Computed values

At the r²SCAN+rVV10 level, cubic ZnS(110) covered by cubic PbS(100) shows a work of separation of 0.36 J/m², a shortest distance across of 2.35 Å and an interface dipole of -0.80 eV. At the r²SCAN+rVV10 with HSE06 band edges level, hexagonal SrAg₅(0001) on top of trigonal CaMg₂As₂(0001) (remark: this method failed a lab check: a barrier's change between two metals on one substrate) shows an electron barrier of 1.04 eV and a hole barrier of 0.81 eV. At the r²SCAN+rVV10 with HSE06 band edges level, cubic RbI(100) on top of orthorhombic PbZrO₃(001) shows a valence offset (film less substrate) of -0.03 eV and a conduction offset (film less substrate) of 1.04 eV. At the HSE level, Ga in place of Si at the interface of SiO2 on Si(110), graded model (1.59×10¹⁴ per cm²) (remark: an idealized interface; this method failed its lab check) shows a segregation energy (from the interior of Si) of -0.15 eV. At the r²SCAN+rVV10 with HSE06 band edges level, hexagonal Dy(101̄1) on top of orthorhombic Sr₂Sn(101) (remark: this method failed a lab check: a barrier's change between two metals on one substrate; 4f levels left out) shows an electron barrier of 0.03 eV and a hole barrier of 0.50 eV. According to r²SCAN, the BP(001)–Li interface has an interface energy of -0.59 J/m². At the r²SCAN level, a largely disordered OsZr gate electrode on amorphous ZrO₂, with 7 interfacial O atoms per nm² (remark: a learned potential made the glass; this method failed its lab check) shows an effective work function of 3.698 eV. According to r²SCAN+rVV10, C2/m Ni3Sn4(20-1) on Pnma SnS(100) (remark: this method failed a lab check: work of separation) has a work of separation of 0.84 J/m². At the r²SCAN+rVV10 level, hexagonal Nb₂AlC(0001) covered by tetragonal TiAl(101) shows a work of separation of 4.52 J/m², a shortest distance across of 2.66 Å and a contact potential of -0.41 eV. At the r²SCAN+rVV10 level, cubic K₂PtCl₆(110) covered by tetragonal AlInP₂(100) [zincblende (110)] shows a work of separation of 0.58 J/m², a shortest distance across of 2.11 Å and an interface dipole of -0.51 eV. According to r²SCAN+rVV10, R-3m Ba3Nb2O8(0001) on Fm-3m ZrO2(111) has a work of separation of 0.65 J/m², a shortest distance across of 2.17 Å and an interface dipole of -3.21 eV. According to r²SCAN+rVV10, cubic CdTe(100) covered by cubic VN(100) has a shortest distance across of 2.63 Å and an interface dipole of -0.45 eV. At the r²SCAN+rVV10 with HSE06 band edges level, PtSe₂ monolayer/Zn(0001) (remark: this method failed a lab check: a barrier's change between two contacts, against spectra) shows an electron barrier of 0.601 eV and a hole barrier of 1.14 eV. According to r²SCAN, B in Ti at 800 K has a free energy of segregation to grain boundaries of -0.167 eV, a segregation energy at the deepest site of -0.754 eV and a volume added per dissolved atom of 9.996 Å³. According to HSE06 + SOC, an InGaN (In content 25%)/InAlN (In content 6.25%) heterostructure grown on GaN(0001) (remark: this method failed a lab check: barrier for holes) has a hole barrier from the first layer into the second of 0.781 eV. At the r²SCAN with HSE06 band edges level, the AlN(0001)–TaGe₂ interface (remark: this method failed its lab check) shows an electron barrier of 2.59 eV and a hole barrier of 3.01 eV. At the r²SCAN with HSE06 band edges level, largely disordered LuRe on amorphous ZrO2 with 7 O/nm² between them (remark: a learned potential made the glass; doubtful) shows a hole barrier of 4.457 eV. According to r²SCAN+rVV10 with HSE06 band edges, orthorhombic BaMgF₄(010) on top of tetragonal InGaAs₂(112) [zincblende (110)] has a valence offset (film less substrate) of -6.02 eV and a conduction offset (film less substrate) of 2.88 eV. According to r²SCAN, the 6H-SiC(0001̄)–VPt interface has an interface energy of 1.30 J/m². According to r²SCAN, Au(001)/InP(001) contact with Pt substituted for Au at the interface (at a coverage of 1.43 × 10¹⁴ atoms cm⁻²) (remark: an idealized interface; this method failed its lab check on Si and Ge) has an electron barrier of 0.40 eV and a hole barrier of 0.63 eV. At the r²SCAN+rVV10 with HSE06 band edges level, tetragonal WO₃(001) on top of cubic GaP(100) shows a valence offset (film less substrate) of -1.52 eV and a conduction offset (film less substrate) of -2.07 eV. According to r²SCAN+rVV10 with HSE06 band edges, Fm-3m PbS(100) on I4mm Pb2ZrTiO6(110) [perovskite (100)] has a valence offset (film less substrate) of 1.83 eV. According to r²SCAN+rVV10, cubic SiGe(110) covered by orthorhombic Sr₃Sn₂O₇(100) has a work of separation of 0.89 J/m², a shortest distance across of 1.61 Å and an interface dipole of -3.03 eV. According to r²SCAN+rVV10, hexagonal Ru(0001) covered by hexagonal TaB₂(0001) has a work of separation of 6.07 J/m², a shortest distance across of 2.51 Å and a contact potential of -0.23 eV. At the HSE06 + SOC level, an Al₀.₁₈₇₅Ga₀.₈₁₂₅As₀.₄₃₇₅P₀.₅₆₂₅/GaAs heterostructure grown on GaAs(001) shows an electron barrier from the first layer into the second of -0.203 eV, a hole barrier from the first layer into the second of -0.271 eV, a calculated first layer's gap of 1.778 eV and a calculated second layer's gap of 1.304 eV. According to r²SCAN, the In₂AsP(001)–VSb₂ interface has an interface energy of 0.64 J/m². At the r²SCAN level, a NbSb gate electrode on amorphous ZrO₂ (remark: a learned potential made the glass) shows a work function of the parted electrode of 4.372 eV and a unrelaxed work of separation of 0.524 J/m². According to HSE06 + SOC, an AlAsP (P content 68.75%)/Ge heterostructure grown on Ge(110) (remark: this method failed a lab check: barrier for electrons) has an electron barrier from the first layer into the second of 0.186 eV. At the r²SCAN+rVV10 with HSE06 band edges level, F-43m InP(110) on F-43m AlAs(110) shows a valence offset (film less substrate) of 0.21 eV. At the r²SCAN+rVV10 level, half-Heusler LiAlSi(110) covered by pyrochlore Gd₂Sn₂O₇(110) shows a work of separation of 1.22 J/m², a shortest distance across of 1.74 Å and an interface dipole of -0.96 eV. According to r²SCAN+rVV10, orthorhombic Si₂CN₄(100) covered by rhombohedral Ni₃Se₂(011̄2) has a shortest distance across of 1.86 Å and an interface dipole of -0.82 eV. At the r²SCAN+rVV10 level, SiC(110) (F4̄3m) covered by cubic LaAlO₃(110) shows a work of separation of 3.16 J/m², a shortest distance across of 1.68 Å and an interface dipole of -1.99 eV.